DFT results

- RbNTeO3F4(100) (P-1), O-terminated, with O, half a plane of N2F4 and Rb beneath: r2SCAN height of occupied surface states above the valence-band maximum (VBM) 0.21 eV, azimuthally averaged tensile surface stress 0.0 N/m